PET-OMat-S (machine-learned potential) predicts that the (11-20) surface of SnGe3S2Se2 (space group R3m) (5.9 Å film) has a γ_surf of 0.3 J m⁻². PBEsol+SOC predicts that the LiNbO3-type LiUO3 (11-20) surface (8.1 Å thick film) (remark: doubtful) has a γ_surf of 1.0 J m⁻². vdW-DF3-opt1 predicts that the (110) facet of cubic ZrRuIrAl intermetallic (space group F-43m) (8.8 Å thick film) (remark: doubtful: it includes the strain energy of another functional's geometry) has a γ_surf of 2.4 J m⁻². PET-MAD-S 1.6 (machine-learned potential) predicts that the (100) facet of tetragonal HfTi2Ga2 intermetallic (space group P4/mbm) (3.6 Å thick film) has a γ_surf of 2.2 J m⁻². optB88-vdW gives the (110) surface of Au4Sn2Bi3 (space group C2/m) (7.9 Å film) (remark: doubtful: it includes the strain energy of another functional's geometry) a γ_surf of 0.5 J m⁻². SG4 predicts that the (010) facet of orthorhombic Ca2AlSi (calcium aluminum silicide) (space group Amm2) (19.9 Å thick film) (remark: doubtful: it includes the strain energy of another functional's geometry) has a γ_surf of 1.0 J m⁻². MACE-MPA-0 (machine-learned potential) gives the (010) facet of monoclinic Ti4CuSi4 (titanium copper silicide) (space group C2/m) (5.4 Å thick film) a γ_surf of 2.1 J m⁻². PBEsol gives the (100) facet of monoclinic cobalt monosilicide (CoSi) (space group P2_1/c) (7.6 Å thick film) a γ_surf of 2.5 J m⁻². HISS gives the (100) surface of ScTi2PtN (space group I4/mcm) (5.7 Å film) (remark: doubtful: it includes the strain energy of another functional's geometry) a γ_surf of 2.1 J m⁻². HSE06 gives the trigonal In2Al2AsSb3 (11-20) surface (space group P3m1) (6.6 Å thick film) (remark: doubtful: it includes the strain energy of another functional's geometry) a γ_surf of 0.5 J m⁻². r²SCAN gives the (10-10) facet of hexagonal Ta2RuFe3 intermetallic (space group P6_3/mmc) (8.2 Å thick film) a γ_surf of 2.7 J m⁻². PBEsol gives the orthorhombic H2MnOCl2 (100) surface (space group Pnma) (4.4 Å thick film) a γ_surf of 0.2 J m⁻². PBEsol gives the (110) facet of orthorhombic TiW intermetallic (space group Cmme) (6.4 Å thick film) a γ_surf of 3.0 J m⁻². r²SCAN predicts that the (010) facet of orthorhombic TaW3Mo4 intermetallic (space group Immm) (6.7 Å thick film) has a γ_surf of 3.3 J m⁻². PBEsol+D3(BJ) gives the (11-20) facet of trigonal CaMg5As4 (calcium magnesium arsenide) (space group P-3m1) (4.3 Å thick film) (remark: doubtful: it includes the strain energy of another functional's geometry) a γ_surf of 1.1 J m⁻². HSE06 predicts that the (100) facet of orthorhombic rhodium monoarsenide (RhAs) (space group Pnma) (11.2 Å thick film) (remark: doubtful: it includes the strain energy of another functional's geometry) has a γ_surf of 1.6 J m⁻². r²SCAN predicts that the (110) facet of tetragonal Ir8Cu intermetallic (space group I4/mmm) (22.9 Å thick film) has a γ_surf of 3.1 J m⁻². r2SCAN+rVV10 predicts that the (110) surface of CsPdCl3 (space group Ibam) (8.3 Å film) (remark: doubtful: it includes the strain energy of another functional's geometry) has a γ_surf of 0.2 J m⁻². PBEsol gives the (10-10) surface of BaTaSe3 (space group P63/mmc) (18.4 Å film) a γ_surf of 0.2 J m⁻². r²SCAN predicts that the (001) facet of tetragonal Sr2AlO4 (strontium aluminum oxide) (space group I4/mmm) (18.7 Å thick film) has a γ_surf of 0.7 J m⁻². r²SCAN gives the (100) facet of monoclinic CaTi2WO8 (calcium titanium tungsten oxide) (space group C2/m) (10.5 Å thick film) a γ_surf of 0.6 J m⁻². PET-OMat-S (machine-learned potential) predicts that the (010) facet of orthorhombic YScInN3 (yttrium scandium indium nitride) (space group Pmmn) (7.1 Å thick film) has a γ_surf of 0.8 J m⁻². r²SCAN gives the (100) surface of In2Sn5 (space group Immm) (8.5 Å film) a γ_surf of 0.3 J m⁻². HSE06 gives the (11-20) facet of rhombohedral Ba2PtSi (barium platinum silicide) (space group R3m) (6.5 Å thick film) (remark: doubtful: it includes the strain energy of another functional's geometry) a γ_surf of 0.5 J m⁻².